DFT results

1. antiferrodistortive strontium titanium oxide, Ni_Ti, charge -1, spin 1/2, about C1 symmetry, nucleus: Ni with 6 O at 1.90 to 2.06 Å, part of the defect and with the most spin: PBEsol on HSE06 geometries (remark: not checked against measurements; some of the distortion may be the host's own) quadrupole coupling eQVzz/h of ⁶¹Ni -38.0 MHz
2. cubic yttrium(III) oxide, Ni_Y, charge -2, spin 1/2, on the Y site with 6 O at a mean 2.28 Å, about C1 symmetry, nucleus: Ni with 3 O at 2.01 to 2.06 Å, part of the defect and with the most spin: DD-PBE0 on HSE06 geometries (remark: not checked against measurements) quadrupole coupling eQVzz/h of ⁶¹Ni 34.4 MHz